bixbyite In$_2$O$_3$ (Ia$\bar{3}$, no. 206), $\mathrm{O_{i}}$–$\mathrm{Si_{In}}$ pair, charge 0, spin 1/2, on the In site with 6 O at a mean 2.19 Å, about C1 symmetry, nucleus: In with 7 O at 2.09 to 2.47 Å, 2.09 Å from the atom with the most spin
functional: HSE06 hybrid DFT
remark: this charge is never the stable one; the isotropic part lacks core polarization
smallest-magnitude principal value of the ¹¹⁵In hyperfine tensor: -81.8 MHz
principal ¹¹⁵In hyperfine coupling constant of intermediate magnitude: -84.0 MHz
largest-magnitude principal component of the indium-115 hyperfine interaction: -88.2 MHz

InGaZnO$_4$ (P2/m, no. 10), $\mathrm{S_{O}}$, Ga and Zn ordered in rows, charge +3, spin 1/2, on the O site with 3 In and 1 Zn at a mean 2.12 Å, about C1 symmetry, nucleus: In with 6 O at 2.14 to 2.23 Å, 4.22 Å from the atom with the most spin
functional: HSE06 hybrid DFT
remark: this charge is never the stable one; the isotropic part lacks core polarization
smallest-magnitude principal value of the ¹¹⁵In hyperfine tensor: -6.52 MHz
principal ¹¹⁵In hyperfine coupling constant of intermediate magnitude: -7.84 MHz
largest-magnitude principal component of the indium-115 hyperfine interaction: 16.0 MHz